Computed values

Q: What does transition-state theory on r²SCAN+rVV10 (no better than guessing on published processes) give for the initial uptake of bis(ethylcyclopentadienyl)ruthenium after the inhibitor acetic acid (100 Pa; a full layer wherever it stays) on TiN(111), with a full layer of O in the places of the next N, and H on one O in three versus methylated amorphous SiO2 (a model of SiOCH), with 2.8 Si-CH3 and 1.4 OH per nm² (precursor at 10 Pa) (remark: this method missed its lab check on sticking probabilities; first steps on ideal surfaces, not a film's selectivity; one patch of a glass that a learned potential made; the limits are for a further step that takes 1 s or no time; the slab may have a lower form; this approach missed its lab check on selectivity; uptake on oxidised TiN is rough)?
A: The lower limit of log10 of the uptake rate on oxidised TiN over that on SiOCH (150 °C) is 12.7 and the upper limit of log10 of the uptake rate on oxidised TiN over that on SiOCH (150 °C) is 29.3.